First-principles data

Within PBE, 4H-carborundum (P63mc) is found to have an average electron effective mass of 0.35 m0. Measurements on it find an electron mass of 0.36 m_e (4H, 300 K). Within revPBE, tetragonal BaSnHf2O6 (P4/mmm) (at 5 GPa) (remark: doubtful) is found to have an average electron effective mass of 0.85 m0. Within PBEsol, trigonal PbGeC2 (P3m1) (remark: doubtful: the gap is so narrow that the bands may be inverted) is found to have an average electron effective mass of 0.05 m0. monoclinic zinc tungsten oxide was studied in PBEsol, where its average electron effective mass equals 1.27 m0. orthorhombic Cs2Ni3P2I2 (Fmm2) was studied in LDA, where its average electron effective mass equals 0.73 m0. Within PBEsol+D3, monoclinic ordered SnS0.5Se1.5 (C2/m) (-1% biaxial strain in the (100) plane) (remark: doubtful) is found to have an average electron effective mass of 0.29 m0. monoclinic InGaAl2Se6 (Pm) (+3% shear strain between [001] and [010]) was studied in PBEsol, where its average electron effective mass equals 0.19 m0. Cs2Au2I3Cl3 (Fmm2) (-2.4% uniaxial strain along [001]) was studied in PBE, where its average electron effective mass equals 0.27 m0.